{"formula": "monoclinic hafnium(IV) oxide", "sg": "No. 14", "case": "Ca–Nb complex (Ca_Hf–Nb_Hf), charge state -1", "xc": "r2SCAN", "remark": "such values missed their lab check", "O 1s binding energy shift relative to defect-free bulk in the initial-state approximation (single atom 1.3 Å from the defect centre) [eV]": -0.08, "O 1s binding energy shift relative to defect-free bulk in the initial-state approximation (single atom 1.4 Å from the defect centre) [eV]": 0.27, "O 1s binding energy shift relative to defect-free bulk in the initial-state approximation (single atom 2.4 Å from the defect centre) [eV]": 0.43, "O 1s binding energy shift relative to defect-free bulk in the initial-state approximation (single atom 2.6 Å from the defect centre) [eV]": -0.88, "O 1s binding energy shift relative to defect-free bulk in the initial-state approximation (single atom 2.7 Å from the defect centre) [eV]": -0.18, "O 1s binding energy shift relative to defect-free bulk in the initial-state approximation (single atom 2.8 Å from the defect centre) [eV]": -0.48}
{"formula": "gas-phase Sn(CH3)4 + OH → Sn(CH2)(CH3)3 + H2O abstraction transition state", "case": "doublet pathway", "xc": "ωB97X-D3(BJ)", "r_C–H (breaking bond) [Å]": 1.19, "bond order (Mayer) of the C–H bond undergoing cleavage": 0.71, "r_O–H (forming bond) [Å]": 1.38, "BO_Mayer(O–H) of the forming bond": 0.34}
{"formula": "a-Si2N2O surface (1.7 NH2 nm⁻², 3.4 OH nm⁻², 3.4 NH nm⁻²)", "case": "band of the Si-N stretch of NH2 bonded to Si (2 modes per cell), cell area 1.2 nm²", "xc": "r²SCAN+rVV10", "remark": "such values missed their lab check in r2SCAN+rVV10; one small patch, and a learned potential made the glass", "lowest harmonic frequency in the band [cm^-1]": 879, "ν̃_harm of the band's highest-wavenumber component [cm^-1]": 909, "harmonic vibrational frequency for an electric field normal to the surface [cm^-1]": 904, "infrared absorption wavenumber (harmonic approx., in-plane field) [cm^-1]": 881}
{"formula": "RhCl(CO)2 adsorbed on the Rh(100) surface", "xc": "detailed balance with unit sticking on RPBE//rev-vdW-DF2", "remark": "the same calculation in rev-vdW-DF2 missed its lab check on binding energies; some starts fell apart, so it may be short-lived", "common logarithm of the desorption rate coefficient k_des in s⁻¹ at 200 °C": -7.8, "common logarithm of the desorption rate coefficient k_des in s⁻¹ at 300 °C": -3.4, "common logarithm of the desorption rate coefficient k_des in s⁻¹ at 400 °C": -0.3}
{"formula": "4H-carborundum", "case": "P–Ti complex (P_C–Ti_Si), 4H polytype, +1 charge state, at the C site with 4 Si neighbors at 1.89 Å and the Si site with 4 C neighbors at 1.88–1.89 Å", "xc": "r2SCAN", "Bader atomic charge at a single Si site (distance to defect centre: 4.5 Å) [e]": 2.73, "Bader atomic charge at a single Si site (distance to defect centre: 5.5 Å) [e]": 2.71}
{"formula": "bare monoclinic ZrO2(-111)", "case": "surface O atom (bonded to 2 Zr, and to P of the adsorbate; 0.2 Å above the adsorbate-free surface's top heavy atom) beside reacted PCl3 (split into Cl2P (on O and Zr) and Cl (on Zr)), coverage 0.75 per nm²", "xc": "r²SCAN on r²SCAN+rVV10 geometries", "remark": "other products may be lower", "atoms-in-molecules (AIM) charge on O in the ground state [e]": -1.48, "net Bader charge of the core-ionized oxygen atom, core-hole charge included [e]": -0.89}
{"formula": "cassiterite (tin(IV) oxide)", "case": "N atom occupying an O lattice site (N_O), spin-polarized, total moment 2 μB at charge state +3 and 1 μB at charge state +2", "xc": "HSE06", "remark": "it has rearranged away from the named sites; one charge is never the lowest (negative U); such barriers missed their lab check, and real ones can be far lower", "nonradiative electron capture barrier in the Marcus approximation, charge state +3 before capture [eV]": 0.06, "classical barrier to hole trapping by the defect in charge state +2, from configuration-coordinate curves [eV]": 0.09, "hole capture barrier from Marcus theory (initial charge state +2) [eV]": 0.09}
{"formula": "a shorted capacitor of polar (Pca21) Hf0.5Zr0.5O2 (001) between Ti-ended TiN(111) electrodes", "case": "8 cation planes thick, ordered alloy, rock-salt TiN strained to fit the film, abrupt single-domain model, polarization counted from cubic fluorite, with Ta in place of the metal of the electrode's first plane at its top interface, polarized toward the top interface, at the interface that the polarization points toward", "xc": "r²SCAN+rVV10", "remark": "not checked against measurements", "areal density of O(film)–Ta(electrode) contacts [per nm²]": 12.6, "shortest O(film)–Ta(electrode) distance [Å]": 2.08, "average contact length d_avg from oxygen in the film to tantalum in the electrode [Å]": 2.17, "areal density of Hf(film)–Ta(electrode) contacts [per nm²]": 15.1, "shortest Hf(film)–Ta(electrode) distance [Å]": 2.87, "average contact length d_avg from hafnium in the film to tantalum in the electrode [Å]": 3.38}
{"formula": "complexation equilibrium [Pb(C3H2O4)(H2O)3](aq) + C3H2O4²⁻(aq) ⇌ [Pb(C3H2O4)2(H2O)]²⁻(aq) + 2 H2O", "case": "ligand, in any protonation state: malonate", "xc": "ωB97M-V/SMD//B3LYP-D4 with 12 explicit outer waters plus a DLPNO-CCSD(T) correction found without them", "remark": "the same calculation in ωB97M-V/SMD missed its lab check; the method's mean absolute error on like measurements is 2.3 log units", "log10 of the complex formation constant at 25 °C": 2.4}
{"formula": "a-InZnO (In:Zn = 2:1)", "case": "O atom (bonded to 2 In and 2 Zn; 3.18 Å from the defect) at interstitial H (charge -1; as H on metal; nearest metals In at 1.9 Å, In at 2.0 Å, Zn at 2.5 Å, Zn at 2.8 Å and In at 3.0 Å)", "xc": "LAK on r²SCAN geometries", "remark": "such values missed their lab check; a learned potential made the glass; usually not the lowest form at this charge; the sign means little, as η is near 1", "¹⁷O NMR quadrupolar coupling parameter C_Q [MHz]": -0.93}
{"formula": "HfZrO4", "sg": "Pc", "case": "C on O's site next to Y on Zr's site, polar orthorhombic phase, Hf and Zr in alternate (001) planes, charge +2, spin 1/2, on the O site with 2 Hf and 2 Zr at a mean 2.19 Å, about C1 symmetry, nucleus: Zr with 6 O at 2.06 to 2.19 Å and 1 C at 2.34 Å, 2.34 Å from the atom with the most spin", "xc": "PBEsol on HSE06 geometries", "remark": "the isotropic part is numerically unsure by about 3 MHz; the isotropic part lacks core polarization", "isotropic hyperfine parameter a for zirconium-91 [MHz]": 1.17}
{"formula": "Co (cobalt metal)", "sg": "No. 194", "case": "(10-12)-oriented surface, vicinal, unreconstructed, terrace plane: (10-11), terrace termination: short d12, edge termination: 2nd lowest PBEsol energy, min. CN: 7 (Co)", "xc": "r²SCAN+rVV10 on rescaled PBEsol geometries", "remark": "not checked against measurements", "surface formation energy [J/m2]": 3.0, "observed": "Co (Fm-3m): mean surface energy 1.95 J/m² (solid-vapour, near melting point)"}